According to r2SCAN+D4, Cl3 O2 Sb1 in C2/c, No. 15 has a cell volume per atom of 25 Å³ per atom.